First-principles data

Calculations on gaseous GeF2 (name: difluorogermylene) with binary-encounter-Bethe (BEB) theory on G0W0 levels//ωB97X-D3(BJ) (remark: this method missed its lab check) yield a total electron-impact ionization cross section at the peak of 5.33 Å².
Calculations on acac elimination, SiCl3OC(CH3)(CHC(CH3)(O))* → acac* + SiCl3*, on Ni/Si-terminated NiSi(010) (b < a < c axis convention) (acac: acetylacetonate) with rev-vdW-DF2 (remark: this method missed its lab check; a lower, chelated state may have been missed; the path may rise further; only an estimate, as no saddle converged) yield an activation energy from the adsorbed reactant of 0.44 eV.
With RPBE on rescaled r2SCAN geometries, we obtain for F migration by the interstitial mechanism in TiB2 [P6/mmm] (remark: not checked against measurements) a 3D migration energy barrier Em without zero-point correction of 2.21 eV and an activation energy for three-dimensional migration including r2SCAN zero-point energy of 2.18 eV.
With r2SCAN meta-GGA, we obtain for carbon interstitial close to the amorphous HfO2/amorphous InGaZn4O7 interface (6.0 Å into the amorphous InGaZn4O7 from interface 2, bonded to 3 O at charge +4) (remark: one site in one model; shallow levels aren't counted; includes a wider rearrangement of the stack) a stable charge state across the a-InGaZn4O7 band gap of 4 e.